{"formula": "W", "sg": "Im-3m, no. 229", "case": "adsorbed H* on the (110) facet, H adsorbed at the step and coordinated to 2 W in the edge row, on unreconstructed stepped (5 4 -1) with 11.6 Å terraces and steps parallel to [1-11], one H every 8.2 Å along the step", "xc": "PBEsol", "height relative to the unrelaxed step edge [Å]": 1.07, "in-plane offset Δx from the unrelaxed step edge in the step-down direction [Å]": 0.45, "shortest H-W interatomic distance [Å]": 1.89}
{"formula": "interstitial O near the interfaces of the HfO2/SiO2 stack on Si(110)", "case": "4.0 Å into the amorphous HfO2 from interface 3, the second interface of SiO2 with HfO2, bonded to 2 Hf + 1 O at charge 0, bonded to 3 Hf at charge -2", "xc": "HSE06", "remark": "one site in one model; shallow levels aren't counted; the defect moves or rebonds away from this site; its depth differs with its charge", "single stable charge state over the full range of EF in the Si gap [e]": -2}
{"formula": "beta-Ga2O3", "sg": "C2/m", "case": "N on O's site next to interstitial Ga, in its lowest form at each charge", "xc": "DD-r²SCAN", "remark": "not checked against measurements", "Ω_rel at q = 0 [Å³]": 21.1, "strain derivative of the formation energy in charge state 0 under tensile biaxial strain in the (001) plane [meV/%]": -290, "slope of defect formation energy vs. axial tensile strain, uniaxial stress in the [100] direction, q = 0 [meV/%]": -67}
{"formula": "(01-12) surface of α-AlF3 at its hexacoordinate site", "case": "reaction Al* + F* + SiH4(g) → AlH* + SiH3F(g) at a top Al atom (originally bonded to 6 F), 1.92 nm² surface cell", "xc": "HSE06-D3(BJ)//r²SCAN+rVV10", "remark": "not checked against measurements", "ΔE_rxn for the ligand-uptake step [eV]": 0.76}
{"formula": "amorphous In-Zn oxide (In:Zn = 1:5)", "case": "O atom (bonded to 1 In and 3 Zn; 3.03 Å from the defect) at interstitial H (charge -1; as H on metal; nearest metals Zn at 1.7 Å, Zn at 1.7 Å, Zn at 1.9 Å, Zn at 3.1 Å and Zn at 3.2 Å)", "xc": "r²SCAN", "remark": "not checked against measurements; a learned potential made the glass; usually not the lowest form at this charge; without the cell's charged background, about 0.2 eV higher per unit of positive charge; with the core hole its sign may differ", "initial-state O 1s core-level shift (CLS) from the mean O binding energy in the defect-free film [eV]": 0.12, "initial-state ΔBE(O 1s) vs. the same atom without the defect [eV]": 0.20}
{"formula": "CoSi", "sg": "P213, no. 198", "case": "B20 structure, shear strain on (001) in the [100] direction, with all other stresses relaxed", "xc": "r²SCAN", "shear component of the Cauchy stress at an imposed shear strain of 18.6% [GPa]": 18.8, "shear component of the Cauchy stress at an imposed shear strain of 19.2% [GPa]": 18.7, "shear component of the Cauchy stress at an imposed shear strain of 20.1% [GPa]": 18.5, "shear component of the Cauchy stress at an imposed shear strain of 21% [GPa]": 17.4}
{"formula": "HfSiO4", "sg": "I41/amd, no. 141", "case": "silicon–vacancy complex (Si_Hf–V_O), q = +1, S = 1/2, approximate Cs symmetry", "xc": "HSE06", "remark": "this charge is never the stable one", "integrated spin density summed over all Hf sites [electrons]": 0.07, "integrated spin density summed over all O sites [electrons]": 0.33, "integrated spin density summed over all Si sites [electrons]": 0.60}
{"formula": "ReCoB", "sg": "Pnma, no. 62", "xc": "r²SCAN + SOC", "remark": "not checked against measurements; the lattice has imaginary phonons at 295 K in one or more functionals", "specific Sharvin conductance, (111) plane [×10¹⁵ S/m²]": 0.564, "mean ballistic G/A, averaged over all planes [×10¹⁵ S/m²]": 0.474}
{"formula": "anatase-based superlattice with TiO2 and SiO2 layers parallel to the (100) plane", "case": "(2,2) stacking, relaxed at σ = 0, space group P2/m, referred to ideal anatase axes", "xc": "PBEsol", "remark": "the same calculation in PBEsol on the r2SCAN+rVV10 structure missed its lab check", "electronic contribution to the permittivity along a": 4.24, "high-frequency relative permittivity ε∞ in the b direction": 5.01, "clamped-ion dielectric constant in the c direction": 4.54}
{"formula": "reaction Mo(PhEt)2(g) → Mo(s) + 2 PhEt(g)", "case": "PhEt: ethylbenzene", "xc": "optB88-vdW//rev-vdW-DF2", "remark": "this method missed its lab check, putting depositions too far uphill", "electronic energy change of the reaction, ΔE [eV]": -1.43, "Gibbs free energy of reaction at 200 °C and 1 bar partial pressure of each gas [eV]": -2.40, "Gibbs free energy of reaction at 300 °C and 1 bar partial pressure of each gas [eV]": -2.60, "Gibbs free energy of reaction at 400 °C and 1 bar partial pressure of each gas [eV]": -2.80}
{"formula": "zincite (ZnO)", "case": "substitutional platinum impurity at the zinc site, charge -1, spin 1/2, about Cs symmetry, nucleus: O with 4 Zn at 1.94 to 1.99 Å, 3.18 Å from the atom with the most spin", "xc": "DD-PBE0 on HSE06 geometries", "isotropic hyperfine interaction with the oxygen-17 nucleus [MHz]": -14.6, "uniaxial hyperfine constant b of the oxygen-17 nucleus (A∥ = a + 2b) [MHz]": -1.92, "¹⁷O CQ [MHz]": 0.62, "N↑ − N↓ in the atom's Voronoi cell [electrons]": 0.014}
{"formula": "gallium zinc oxide (amorphous, 2 Ga per 1 Zn)", "case": "Ga atom (bonded to 4 O; 3.60 Å from the defect) at an O vacancy holding two H (charge 0; as two H on metals; the missing O was bonded to 3 Ga; nearest metals Ga at 1.8 Å, Ga at 2.1 Å, Ga at 2.2 Å, Zn at 3.4 Å and Ga at 3.5 Å)", "xc": "r²SCAN", "remark": "such values missed their lab check; a learned potential made the glass", "gallium-71 quadrupolar coupling C_Q [MHz]": 20.8, "EFG asymmetry parameter η": 0.48}
{"formula": "gas-phase protolysis Pt(CH2CHCH2)2 + CH3C(O)OH → Pt(CH2CHCH2)(CH3C(O)O) + CH3CHCH2", "xc": "PBE0-D3(BJ)//ωB97X-D3(BJ)", "remark": "the same calculation in ωB97M-V missed its lab check on transition metals' reaction enthalpies", "enthalpy change from reactants to products at 298 K [kJ/mol]": 1.0}
{"formula": "rutile GeO2", "case": "aluminum–aluminum complex (Al_Ge–Al_Ge), charge 0, spin 1, about Cs symmetry, nucleus: O with 2 Ge at 1.88 Å and 1 Al at 1.89 Å, 2.65 Å from the atom with the most spin, mean of 2 alike", "xc": "DD-PBE0 on HSE06 geometries", "isotropic hyperfine interaction with the oxygen-17 nucleus [MHz]": -4.10, "uniaxial hyperfine constant b of the oxygen-17 nucleus (A∥ = a + 2b) [MHz]": -3.35, "¹⁷O CQ [MHz]": 6.68, "N↑ − N↓ in the atom's Voronoi cell [electrons]": 0.048}
{"formula": "low quartz (SiO2)", "case": "germanium–vacancy complex (Ge_Si–V_O), overall spin moment 0 μB when the defect charge is +2, 1 μB when it is +1", "xc": "r²SCAN", "remark": "one charge is never the lowest (negative U); an unsure charge correction", "ΔQ (+2/+1) [amu^½ Å]": 7.00, "largest atom displacement on changing charge state, +2/+1 [Å]": 0.78}
{"formula": "Al,H-codoped polar orthorhombic Hf0.5Zr0.5O2 (Pca2₁) with Al on 6.25% of cation sites and H on 3.12% of anion sites", "case": "σ = 0, Hf15Zr15Al2O62H2 SQS (one configuration), monodomain, direction 1 = longest axis, direction 3 = +P defined from the fluorite structure", "xc": "LDA", "remark": "not checked against measurements", "piezoelectric charge constant d33 [pm/V]": -3.1, "piezoelectric charge constant d31 [pm/V]": -1.1, "piezoelectric charge constant d32 [pm/V]": -2.4, "piezoelectric charge constant d15 [pm/V]": -2.3, "piezoelectric charge constant d24 [pm/V]": 9.5, "clamped-film piezoelectric coefficient d33,f along c [pm/V]": -4.32}